formula, case, theory, remark, quadrupole coupling C_Q of ⁶⁷Zn [MHz], field-gradient asymmetry η
amorphous InGaZnO4, "Zn atom (bonded to 5 O at 2.02 to 2.18 Å), defect-free, quenched sample 5", r2SCAN, such values missed their lab check; a learned potential made the glass, 20.8, 0.77